B7PSb6 (I-4m2); rev-vdW-DF2 (remark: doubtful: the gap is so narrow that the bands may be crossed or inverted); computed energy band gap 0.09 eV
Ca2PbBr6 (C2/m); rVV10; bulk modulus B 18 GPa
KNa2N9 (C2/m); DFT (PBEsol) (remark: doubtful); average electron effective mass 1.23 m0
LiScS2 (I4_1/amd); PET-OMat-S (machine-learned potential); average volume per atom 17.9 Å3/atom
PdPt3Ag (C2/c); DFT (PBEsol); computed energy band gap 0.00 eV
Cu3ZnN (Pm-3m); DFT (PBEsol); computed energy band gap 0.00 eV
AgAu2PSe4 (I222), at 1.5 GPa; r2SCAN meta-GGA; average volume per atom 23.7 Å3/atom
La2LuNi2 (Cmmm); DFT (PBEsol); frequency of the lowest Γ-point optical mode (negative values denote imaginary frequencies) 72.66 cm^-1; electron-phonon coupling constant λ 0.558; electronic mean free path ℓ at room temperature 3.068 nm
In2Al3P4As (Imm2); MVS (remark: doubtful); average electron effective mass 0.33 m0
SrZrP2O8 (C2/m); DFT (PBEsol) (remark: doubtful); directional harmonic mean hole mass ⟨1/m_h*⟩⁻¹ 5.300 m0
L1₂-ordered Pt3Ag; DFT-LDA (remark: without LO-TO splitting); highest optical phonon frequency at Γ 213 cm^-1
Ba4ClF7 (Pm); HSE06 hybrid DFT (remark: doubtful); directional harmonic mean hole mass ⟨1/m_h*⟩⁻¹ 8.507 m0